Relaxed structures from a DFT study of interstitial H near the interface of amorphous HfO2 on monolayer MoS2

They can include metastable forms and reference structures, such as a clean host or a free molecule. Learned potentials proposed many of the starting structures, and made any amorphous part.

A periodic cell (H9Hf46Mo16O96S32, charge -1), relaxed in r2SCAN+rVV10:
199
Lattice="12.6898 0 0 0 10.9897 0 0 0 19.6023" pbc="T T T"
S 1.396 1.325 1.538
S 4.54 1.331 1.539
S 7.716 1.328 1.493
S 10.929 1.328 1.525
S 6.124 4.074 1.516
S 9.336 4.06 1.499
S 12.523 4.062 1.52
S 1.417 6.817 1.517
S 7.717 6.82 1.49
S 10.929 6.809 1.47
S 2.979 9.571 1.52
S 6.129 9.576 1.538
S 9.334 9.593 1.498
S 12.532 9.571 1.477
S 2.969 4.073 1.571
S 4.53 6.83 1.561
Mo 7.733 3.163 3.048
Mo 9.32 5.908 3.032
Mo 10.935 8.649 3.022
Mo 2.968 0.406 3.103
Mo 6.143 0.416 3.081
Mo 9.312 0.422 3.054
Mo 12.498 0.391 3.086
Mo 1.391 3.149 3.116
Mo 4.564 3.156 3.106
Mo 10.918 3.167 3.076
Mo 2.975 5.904 3.126
Mo 6.149 5.909 3.072
Mo 12.511 5.905 3.062
Mo 1.394 8.642 3.064
Mo 4.56 8.657 3.103
Mo 7.732 8.651 3.05
S 7.731 1.342 4.619
S 10.883 1.325 4.626
S 6.172 4.081 4.63
S 9.316 4.091 4.607
S 12.488 4.095 4.64
S 7.751 6.827 4.604
S 10.896 6.822 4.577
S 9.339 9.545 4.563
S 12.498 9.536 4.606
S 6.168 9.57 4.644
S 1.367 1.301 4.651
S 4.563 1.319 4.659
S 2.987 4.069 4.683
S 1.38 6.825 4.654
S 4.584 6.824 4.656
S 2.965 9.556 4.651
H 9.004 10.123 6.657
H 11.23 7.456 6.973
H 9 3.426 7.137
O 2.461 2.056 7.224
O 12.045 2.592 7.336
O 11.889 10.678 7.264
O 9.131 10.803 7.328
H 6.268 5.453 7.409
O 12.106 7.53 7.372
Hf 10.71 1.207 7.523
O 6.676 6.328 7.534
O 1.559 4.778 7.599
O 3.608 6.646 7.597
O 5.299 3.9 7.764
O 4.278 9.814 7.806
O 8.921 2.833 7.904
O 1.879 9.795 7.964
O 5.137 1.112 8.246
Hf 3.564 4.753 8.244
Hf 3.069 0.531 8.314
Hf 1.018 2.869 8.347
O 10.994 4.995 8.341
Hf 12.636 9.303 8.414
O 7.534 9 8.452
Hf 6.563 2.614 8.637
Hf 0.073 5.837 8.556
Hf 3.231 8.234 8.629
Hf 5.948 10.233 8.833
O 1.274 7.523 9.048
O 7.471 0.699 9.22
Hf 7.173 7.069 9.245
O 1.019 1.125 9.298
O 10.443 0.739 9.422
O 9.084 6.449 9.407
O 10.677 8.876 9.398
Hf 9.068 10.087 9.383
O 7.441 4.428 9.539
O 2.957 3.228 9.565
Hf 9.576 4.415 9.606
O 5.265 8.105 9.557
O 0.586 4.284 9.916
O 3.653 5.599 10.119
O 3.147 0.192 10.314
O 12.151 6.57 10.421
O 0.427 9.71 10.365
O 5.919 2.565 10.499
O 11.104 3.216 10.571
O 3.028 8.309 10.762
O 8.409 8.569 10.821
O 5.771 10.595 10.765
Hf 10.182 7.379 10.925
O 8.538 2.678 10.979
O 6.475 6.254 11.073
Hf 1.146 0.534 11.199
Hf 0.859 7.929 11.179
Hf 10.29 1.59 11.305
Hf 4.586 6.982 11.297
O 8.847 10.963 11.288
Hf 7.074 1.096 11.41
Hf 2.868 4.053 11.417
O 10.227 5.364 11.372
Hf 6.805 4.193 11.535
Hf 12.17 4.707 11.635
O 1.468 5.521 11.949
Hf 4.012 10.212 11.86
O 1.754 2.339 12.075
O 11.615 8.279 12.116
O 12.024 0.784 12.187
O 4.832 4.319 12.232
O 5.23 8.629 12.452
O 2.063 10.285 12.503
Hf 8.241 9.338 12.737
O 4.544 0.671 13.012
O 6.835 2.486 13.011
O 8.175 4.716 12.998
O 9.256 7.433 12.955
O 1.468 7.94 13.043
O 3.723 6.607 13.133
O 7.132 10.93 13.171
O 9.797 1.737 13.281
O 12.293 3.631 13.359
O 9.943 9.877 13.484
O 2.749 4.074 13.655
O 12.177 6.208 13.668
Hf 1.761 6.145 14.023
Hf 11.029 7.988 14.046
Hf 11.171 0.397 14.136
Hf 1.3 2.639 14.136
O 6.002 5.99 14.151
Hf 8.53 3.068 14.26
Hf 5.024 7.8 14.312
O 7.176 8.359 14.347
Hf 5.888 0.944 14.433
Hf 4.611 4.511 14.417
Hf 8.034 6.327 14.357
Hf 1.586 9.472 14.416
O 12.219 9.619 14.565
O 1.674 0.577 14.665
O 3.57 9.169 14.8
O 4.758 2.548 15.104
O 9.977 6.232 15.102
Hf 11.55 4.852 15.196
O 12.42 1.815 15.329
O 0.918 4.611 15.325
O 10.172 3.338 15.448
O 1.391 7.577 15.411
O 7.507 1.855 15.515
O 7.794 4.571 15.479
O 3.432 5.859 15.458
O 5.719 10.374 15.651
O 10.15 0.601 15.787
O 9.777 8.783 15.845
O 2.241 2.639 16.093
O 5.293 7.873 16.312
O 7.826 6.953 16.422
O 11.934 6.621 16.45
O 5.269 4.536 16.578
Hf 7.114 8.947 16.554
O 1.636 9.72 16.635
Hf 1.263 0.755 16.714
Hf 3.914 9.555 16.826
Hf 11.212 2.138 17.027
Hf 4.212 2.501 17.078
Hf 10.088 7.182 17.08
O 11.819 4.135 17.166
O 8.053 10.62 17.162
O 3.331 0.577 17.284
Hf 1.211 4.031 17.292
Hf 7.169 5.12 17.297
Hf 10.202 10.245 17.336
O 12.04 0.173 17.375
Hf 3.775 6.025 17.432
Hf 0.766 7.819 17.358
Hf 7.728 1.628 17.488
O 3.148 7.94 17.734
O 1.62 5.967 17.822
O 5.785 1.631 17.907
O 11.42 8.569 17.889
O 0.528 2.252 18.007
O 7.801 3.505 18.143
O 3.232 4.021 18.05
O 5.669 9.485 18.116
O 9.727 1.354 18.182
O 9.131 5.717 18.214
O 8.775 8.541 18.201
O 5.66 6.16 18.48
H 5.869 10.352 18.499
H 9.507 4.933 18.631
H 5.811 6.997 18.935
H 8.606 8.386 19.136
H 1.007 8.383 19.213

A periodic cell (H9Hf46Mo16O96S32, charge -1), relaxed in r2SCAN+rVV10:
199
Lattice="12.6898 0 0 0 10.9897 0 0 0 19.6023" pbc="T T T"
S 7.695 1.404 1.531
S 10.899 1.41 1.545
S 9.309 4.132 1.535
S 12.496 4.136 1.54
S 1.391 6.89 1.537
S 7.699 6.899 1.524
S 10.9 6.88 1.499
S 9.305 9.667 1.53
S 12.504 9.652 1.504
S 1.382 1.403 1.556
S 4.53 1.41 1.569
S 2.958 4.146 1.588
S 6.113 4.145 1.553
S 4.523 6.916 1.587
S 2.978 9.661 1.552
S 6.118 9.658 1.576
Mo 10.912 8.72 3.045
Mo 2.951 0.49 3.129
Mo 6.125 0.494 3.121
Mo 9.294 0.498 3.084
Mo 12.478 0.475 3.094
Mo 1.371 3.227 3.131
Mo 4.545 3.235 3.135
Mo 7.714 3.236 3.089
Mo 10.898 3.241 3.103
Mo 2.957 5.982 3.13
Mo 6.131 5.985 3.105
Mo 9.3 5.983 3.063
Mo 12.484 5.979 3.081
Mo 1.383 8.725 3.083
Mo 4.546 8.739 3.133
Mo 7.714 8.727 3.087
S 10.869 1.398 4.648
S 9.302 4.166 4.643
S 7.731 6.901 4.64
S 10.878 6.897 4.605
S 9.326 9.622 4.594
S 12.483 9.616 4.615
S 1.341 1.382 4.67
S 4.54 1.402 4.692
S 7.717 1.415 4.659
S 2.962 4.151 4.699
S 6.148 4.159 4.666
S 12.471 4.17 4.663
S 1.364 6.902 4.662
S 4.557 6.897 4.682
S 2.945 9.637 4.677
S 6.149 9.646 4.683
H 9.029 10.163 6.707
H 9.071 3.417 7.116
H 11.237 7.361 7.057
O 2.454 2.056 7.205
O 11.818 10.689 7.217
O 12.021 2.609 7.304
H 6.27 5.421 7.429
O 12.141 7.503 7.364
O 9.079 10.866 7.363
O 6.707 6.287 7.519
Hf 10.679 1.238 7.598
O 1.571 4.819 7.637
O 3.596 6.648 7.614
O 5.28 3.898 7.782
O 4.252 9.793 7.831
O 9.016 2.834 7.893
O 1.861 9.787 7.931
Hf 3.017 0.524 8.335
O 5.078 1.106 8.263
Hf 1.001 2.899 8.303
Hf 3.567 4.763 8.302
O 11.028 5.077 8.312
Hf 12.613 9.32 8.332
O 7.522 9.013 8.44
Hf 0.117 5.877 8.65
Hf 6.512 2.597 8.692
Hf 3.261 8.209 8.688
Hf 5.933 10.238 8.809
O 1.292 7.584 9.133
O 0.979 1.15 9.231
Hf 7.166 7.09 9.222
O 7.404 0.724 9.252
O 10.622 8.85 9.349
O 9.08 6.459 9.377
Hf 9.034 10.084 9.425
O 10.407 0.719 9.48
O 7.492 4.33 9.524
Hf 9.613 4.46 9.539
O 2.913 3.219 9.575
O 5.264 8.009 9.55
O 0.482 4.244 9.897
O 3.666 5.575 10.169
O 0.266 9.818 10.241
O 3.056 0.171 10.335
O 5.809 2.598 10.536
O 12.227 6.6 10.526
O 10.989 3.208 10.594
O 5.734 10.463 10.736
O 3.114 8.291 10.849
O 8.408 8.541 10.825
Hf 10.184 7.385 10.911
O 6.557 6.193 11.027
Hf 1.044 0.576 11.144
O 8.388 2.611 11.122
Hf 0.858 8.162 11.202
Hf 10.145 1.591 11.348
O 10.219 5.382 11.334
O 8.713 10.942 11.324
Hf 4.687 6.887 11.422
Hf 6.855 1.056 11.506
Hf 2.967 3.967 11.461
Hf 6.86 4.17 11.54
Hf 12.159 4.693 11.657
Hf 3.977 10.102 11.849
O 1.516 5.289 12.014
O 1.782 2.278 12.101
O 11.577 8.35 12.101
O 11.94 0.804 12.171
O 4.894 4.49 12.266
O 1.74 10.109 12.308
O 5.535 8.496 12.404
O 4.787 0.783 12.71
Hf 8.167 9.299 12.751
O 8.173 4.709 13.046
O 9.228 7.41 12.988
O 1.411 7.797 13.049
O 6.749 2.511 13.096
O 9.756 1.697 13.34
O 3.734 6.662 13.289
O 7.141 10.917 13.284
O 12.269 3.548 13.362
O 9.897 9.831 13.512
O 12.117 6.12 13.606
O 2.859 3.971 13.693
O 3.652 9.491 13.718
Hf 1.797 6.03 13.989
Hf 11.05 7.966 14.021
Hf 11.168 0.316 14.09
Hf 1.33 2.583 14.127
Hf 8.467 3.008 14.267
O 5.981 6.127 14.251
Hf 5.775 0.867 14.437
Hf 8.016 6.311 14.4
Hf 4.983 8.056 14.385
Hf 1.712 9.39 14.359
Hf 4.678 4.559 14.491
O 7.23 8.403 14.518
O 12.302 9.594 14.474
O 1.783 0.507 14.642
O 4.746 2.498 15.144
Hf 11.53 4.75 15.139
O 9.975 6.155 15.143
O 12.459 1.708 15.319
O 0.911 4.515 15.285
O 1.343 7.495 15.381
O 7.443 1.75 15.501
O 10.136 3.255 15.478
O 7.74 4.527 15.496
H 3.379 8.487 15.527
O 3.344 5.69 15.57
O 5.443 10.138 15.563
O 10.188 0.518 15.792
O 9.998 8.693 15.862
O 2.259 2.563 16.107
O 11.993 6.488 16.427
O 7.884 6.906 16.52
O 5.264 7.75 16.476
O 5.292 4.491 16.629
Hf 7.082 8.818 16.621
O 1.679 9.636 16.644
Hf 1.281 0.68 16.683
Hf 11.221 2.053 16.998
Hf 4.207 2.432 17.102
O 11.827 4.044 17.133
Hf 10.185 7.081 17.093
Hf 3.884 9.457 17.057
O 8.044 10.505 17.077
Hf 1.212 3.957 17.263
Hf 7.208 5.045 17.343
Hf 0.808 7.685 17.251
Hf 10.264 10.168 17.322
O 12.081 0.074 17.385
O 3.308 0.521 17.372
Hf 7.748 1.522 17.449
Hf 3.8 5.946 17.488
O 5.804 1.503 17.877
O 1.605 5.884 17.864
O 11.62 8.42 17.947
O 0.534 2.178 17.984
O 3.052 7.867 17.961
O 7.83 3.397 18.13
O 3.238 3.956 18.081
O 9.741 1.223 18.171
O 9.194 5.629 18.24
O 8.951 8.516 18.233
O 5.688 9.505 18.194
H 5.87 10.413 18.489
H 9.587 4.835 18.621
O 5.684 6.007 18.575
H 5.854 6.783 19.12
H 8.846 8.358 19.177

A periodic cell (H9Hf46Mo16O96S32, charge -1), relaxed in r2SCAN+rVV10:
199
Lattice="12.6898 0 0 0 10.9897 0 0 0 19.6023" pbc="T T T"
S 1.367 1.233 1.544
S 7.686 1.235 1.511
S 10.888 1.234 1.533
S 6.091 3.982 1.528
S 9.298 3.971 1.507
S 12.481 3.974 1.525
S 1.377 6.725 1.532
S 7.683 6.721 1.524
S 10.887 6.721 1.488
S 2.961 9.488 1.546
S 9.294 9.497 1.51
S 12.49 9.484 1.502
S 4.515 1.236 1.552
S 2.941 3.974 1.57
S 4.503 6.741 1.572
S 6.107 9.478 1.562
Mo 10.892 8.558 3.04
Mo 2.939 0.319 3.118
Mo 6.112 0.322 3.1
Mo 9.282 0.326 3.074
Mo 12.467 0.309 3.089
Mo 1.356 3.059 3.116
Mo 4.531 3.064 3.116
Mo 7.7 3.072 3.062
Mo 10.882 3.075 3.082
Mo 2.942 5.811 3.119
Mo 6.111 5.812 3.091
Mo 9.29 5.812 3.051
Mo 12.469 5.814 3.072
Mo 1.368 8.556 3.083
Mo 4.532 8.565 3.122
Mo 7.706 8.559 3.075
S 10.857 1.239 4.638
S 7.701 1.251 4.636
S 6.136 3.985 4.646
S 9.286 3.995 4.623
S 12.454 4.002 4.644
S 7.717 6.729 4.625
S 10.864 6.73 4.598
S 9.307 9.457 4.592
S 12.464 9.454 4.614
S 1.333 1.218 4.662
S 4.532 1.231 4.674
S 2.95 3.979 4.682
S 1.349 6.731 4.655
S 4.543 6.724 4.668
S 2.935 9.468 4.669
S 6.138 9.477 4.667
H 9.077 10.107 6.692
H 11.216 7.457 7.013
O 2.49 2.037 7.218
H 9.054 3.394 7.163
O 12.078 2.575 7.327
O 11.919 10.664 7.268
H 6.294 5.424 7.45
O 12.112 7.522 7.364
O 9.175 10.802 7.354
Hf 10.748 1.193 7.584
O 1.6 4.772 7.595
O 6.695 6.306 7.562
O 3.643 6.642 7.608
O 5.335 3.886 7.794
O 4.315 9.815 7.8
O 8.966 2.796 7.926
O 1.906 9.797 7.96
Hf 3.107 0.524 8.316
O 5.185 1.099 8.254
Hf 1.051 2.86 8.341
Hf 3.604 4.753 8.266
O 11.011 4.963 8.341
Hf 12.659 9.291 8.421
Hf 0.089 5.818 8.541
O 7.578 8.995 8.451
Hf 3.253 8.244 8.615
Hf 6.601 2.59 8.666
Hf 5.991 10.221 8.839
O 1.293 7.516 9.025
O 7.527 0.682 9.252
O 1.028 1.134 9.318
Hf 7.209 7.073 9.255
O 9.103 6.414 9.402
O 10.702 8.856 9.388
Hf 9.104 10.079 9.418
O 10.497 0.716 9.481
O 2.984 3.225 9.57
O 7.485 4.378 9.567
Hf 9.611 4.369 9.626
O 5.309 8.126 9.555
O 0.596 4.272 9.889
O 3.719 5.583 10.141
O 3.181 0.22 10.306
O 12.176 6.544 10.403
O 0.47 9.709 10.37
O 5.962 2.53 10.529
O 11.139 3.175 10.607
O 3.055 8.318 10.724
O 8.427 8.553 10.826
O 5.832 10.583 10.773
Hf 10.193 7.347 10.91
O 8.584 2.645 11.038
O 6.495 6.239 11.075
Hf 1.139 0.546 11.223
Hf 0.887 7.909 11.152
Hf 4.622 7.024 11.288
O 8.913 10.926 11.349
Hf 10.353 1.55 11.399
Hf 2.931 4.039 11.425
O 10.256 5.334 11.366
Hf 7.133 1.078 11.453
Hf 6.84 4.168 11.559
Hf 12.206 4.696 11.62
O 1.522 5.516 11.915
Hf 4.072 10.261 11.85
O 11.633 8.282 12.044
O 1.768 2.361 12.082
O 12.062 0.774 12.291
O 4.872 4.249 12.268
O 5.204 8.643 12.481
O 2.143 10.357 12.504
Hf 8.272 9.306 12.777
O 9.311 7.412 12.933
O 4.612 0.701 13.016
O 6.879 2.463 13.048
O 8.203 4.695 13.017
O 1.566 7.973 12.989
O 3.777 6.582 13.108
O 7.163 10.906 13.209
O 9.814 1.68 13.364
O 12.3 3.645 13.374
O 12.192 6.201 13.504
O 2.757 4.1 13.666
O 9.917 9.813 13.691
Hf 1.837 6.177 13.949
Hf 11.149 7.974 13.972
Hf 1.298 2.666 14.134
O 6.008 5.98 14.159
O 12.38 9.608 14.193
Hf 11.131 0.345 14.348
Hf 8.562 3.056 14.3
Hf 8.036 6.321 14.35
O 7.164 8.316 14.297
Hf 4.625 4.52 14.417
Hf 5.059 7.801 14.358
Hf 1.671 9.575 14.367
Hf 5.934 0.961 14.471
O 1.725 0.666 14.689
O 3.65 9.25 14.851
O 4.769 2.563 15.123
Hf 11.562 4.956 15.106
O 9.942 6.285 15.109
O 0.927 4.748 15.287
O 1.473 7.651 15.345
O 12.431 1.827 15.401
O 10.233 3.472 15.398
O 3.47 5.959 15.432
O 7.79 4.552 15.5
O 7.506 1.871 15.562
O 5.843 10.412 15.748
O 10.023 0.911 15.936
H 11.298 10.064 15.87
O 2.24 2.753 16.101
O 11.863 7.073 16.051
O 9.316 8.926 16.132
O 7.774 6.935 16.394
O 5.289 7.899 16.38
O 5.247 4.583 16.567
O 1.502 9.832 16.604
Hf 1.236 0.893 16.749
Hf 7.22 8.997 16.703
Hf 3.989 9.677 16.857
Hf 11.198 2.362 17.087
Hf 4.216 2.622 17.089
O 11.822 4.417 17.118
Hf 9.975 7.284 17.063
Hf 0.721 7.946 17.132
O 3.306 0.656 17.288
Hf 1.232 4.209 17.256
Hf 7.135 5.141 17.298
Hf 3.796 6.211 17.399
Hf 10.291 10.413 17.351
Hf 7.749 1.698 17.548
O 12.043 0.425 17.619
O 8.104 10.685 17.565
O 1.529 6.184 17.769
O 3.085 8.118 17.768
O 5.753 1.714 17.895
O 11.393 8.601 17.931
O 0.538 2.494 18.014
O 3.213 4.239 18.02
O 9.168 5.693 18.137
O 5.647 9.54 18.198
O 9.725 1.772 18.275
O 7.645 3.57 18.266
O 8.51 8.294 18.402
H 9.583 4.907 18.509
O 5.642 6.232 18.495
H 5.892 10.389 18.596
H 5.822 7.104 18.874
H 8.227 7.732 19.131

A periodic cell (H9Hf46Mo16O96S32, net moment 1 μB), relaxed in r2SCAN+rVV10:
199
Lattice="12.6898 0 0 0 10.9897 0 0 0 19.6023" pbc="T T T"
S 1.212 1.4 1.547
S 4.371 1.403 1.536
S 7.55 1.403 1.524
S 5.961 4.14 1.521
S 9.158 4.134 1.544
S 12.326 4.133 1.541
S 1.222 6.883 1.515
S 4.366 6.906 1.535
S 7.555 6.9 1.511
S 10.733 6.87 1.522
S 2.807 9.656 1.52
S 5.962 9.66 1.549
S 12.326 9.652 1.516
S 10.736 1.411 1.573
S 2.788 4.135 1.552
S 9.131 9.673 1.569
Mo 2.792 0.487 3.098
Mo 5.961 0.493 3.093
Mo 9.123 0.507 3.104
Mo 12.323 0.472 3.098
Mo 1.214 3.222 3.114
Mo 4.383 3.231 3.091
Mo 7.55 3.236 3.076
Mo 10.736 3.245 3.115
Mo 2.8 5.975 3.086
Mo 5.968 5.981 3.065
Mo 9.133 5.977 3.073
Mo 12.33 5.975 3.078
Mo 1.224 8.714 3.061
Mo 4.382 8.734 3.086
Mo 7.531 8.718 3.079
Mo 10.746 8.709 3.061
S 5.974 4.162 4.626
S 9.128 4.162 4.645
S 1.227 6.894 4.633
S 4.395 6.896 4.627
S 7.549 6.894 4.621
S 10.722 6.887 4.613
S 2.794 9.631 4.638
S 9.143 9.61 4.593
S 12.335 9.606 4.603
S 1.202 1.381 4.653
S 4.381 1.402 4.651
S 7.534 1.419 4.652
S 10.716 1.396 4.661
S 2.817 4.153 4.656
S 12.327 4.171 4.655
S 5.967 9.645 4.652
H 9.002 10.134 6.659
H 11.323 7.465 6.86
H 8.996 3.413 7.115
O 2.521 2.086 7.209
O 12.054 2.606 7.33
O 12.161 7.548 7.335
O 11.917 10.713 7.252
H 6.309 5.435 7.394
O 9.167 10.783 7.357
Hf 10.715 1.224 7.502
O 6.728 6.3 7.542
O 1.607 4.79 7.59
O 3.662 6.626 7.644
O 5.352 3.886 7.787
O 4.33 9.827 7.795
O 8.942 2.835 7.899
O 1.921 9.822 7.94
O 5.205 1.11 8.245
Hf 3.61 4.726 8.25
Hf 3.128 0.559 8.288
Hf 1.04 2.881 8.303
O 11.032 5.022 8.306
Hf 12.671 9.323 8.357
Hf 0.119 5.853 8.527
O 7.598 8.977 8.473
Hf 6.624 2.606 8.632
Hf 3.262 8.259 8.586
Hf 6.011 10.22 8.812
O 1.307 7.547 9.029
O 7.528 0.68 9.248
Hf 7.24 7.04 9.237
O 1.06 1.142 9.269
O 10.471 0.741 9.417
O 9.152 6.453 9.411
O 10.744 8.858 9.405
Hf 9.137 10.064 9.389
O 7.51 4.428 9.547
O 5.33 8.101 9.534
O 2.991 3.197 9.571
Hf 9.643 4.424 9.571
O 0.579 4.276 9.847
O 3.763 5.524 10.153
O 3.188 0.209 10.298
O 0.449 9.747 10.32
O 12.233 6.56 10.436
O 5.989 2.552 10.508
O 11.145 3.204 10.554
O 3.083 8.322 10.705
O 5.814 10.574 10.751
Hf 10.257 7.362 10.938
O 8.483 8.541 10.851
O 8.579 2.661 11.002
Hf 1.188 0.543 11.148
O 6.528 6.234 11.084
Hf 0.891 7.987 11.128
Hf 4.65 7.003 11.221
Hf 10.333 1.586 11.292
O 8.916 10.933 11.317
Hf 7.135 1.064 11.397
Hf 3.025 3.97 11.432
O 10.29 5.348 11.357
Hf 6.902 4.171 11.538
Hf 12.242 4.68 11.596
Hf 4.065 10.213 11.824
O 1.566 5.364 11.934
O 1.827 2.297 12.08
O 11.677 8.295 12.128
O 12.068 0.773 12.188
O 4.955 4.205 12.292
O 2.094 10.244 12.443
O 5.242 8.607 12.466
Hf 8.308 9.306 12.747
O 4.568 0.664 13.01
O 6.915 2.435 13.046
O 8.252 4.688 13.043
O 9.338 7.402 13.001
O 1.575 7.869 12.965
O 3.805 6.513 13.06
O 7.157 10.874 13.16
O 9.846 1.725 13.283
O 12.355 3.588 13.356
O 12.244 6.157 13.577
O 9.978 9.825 13.581
O 2.847 4 13.683
Hf 1.866 6.049 13.919
Hf 11.216 0.363 14.103
Hf 1.363 2.592 14.108
Hf 11.145 7.949 14.085
O 6.091 5.955 14.173
Hf 8.585 3.032 14.289
Hf 5.024 7.706 14.277
Hf 1.666 9.445 14.316
Hf 5.938 0.931 14.4
Hf 4.716 4.453 14.418
Hf 8.116 6.309 14.382
O 7.221 8.335 14.373
O 12.333 9.611 14.507
O 1.744 0.534 14.643
O 3.626 9.139 14.79
O 4.817 2.506 15.136
Hf 11.642 4.841 15.11
O 10.041 6.204 15.151
O 12.467 1.735 15.33
O 1.004 4.588 15.301
O 1.52 7.523 15.291
O 10.262 3.335 15.427
O 3.549 5.86 15.413
O 7.894 4.581 15.531
O 7.54 1.834 15.566
O 10.144 0.639 15.742
O 5.724 10.374 15.654
O 10.165 8.774 15.98
O 2.269 2.568 16.089
O 12.065 6.737 16.237
O 5.295 7.82 16.297
O 7.965 7.048 16.532
Hf 7.035 8.937 16.5
O 5.367 4.534 16.58
O 1.697 9.658 16.618
Hf 1.268 0.694 16.677
Hf 3.936 9.543 16.803
Hf 11.243 2.182 16.974
Hf 4.245 2.417 17.085
O 11.886 4.184 17.119
Hf 10.268 7.114 17.134
Hf 1.073 7.68 17.182
O 8.042 10.519 17.245
O 3.337 0.526 17.278
Hf 1.275 3.964 17.261
Hf 7.267 5.127 17.34
Hf 10.157 10.37 17.31
O 12.05 0.054 17.377
Hf 3.909 5.939 17.409
Hf 7.712 1.607 17.539
O 3.159 7.893 17.732
O 1.757 5.883 17.774
O 5.787 1.56 17.949
O 0.504 2.208 17.945
O 3.305 3.966 18.009
O 9.748 1.376 18.123
O 5.659 9.413 18.105
O 7.795 3.474 18.166
O 9.236 5.666 18.212
O 11.991 7.992 18.282
O 9.465 8.617 18.392
O 5.731 6.136 18.486
H 5.865 10.232 18.578
H 9.586 4.935 18.738
H 5.859 6.878 19.09
H 11.9 8.448 19.131
H 9.181 8.545 19.311
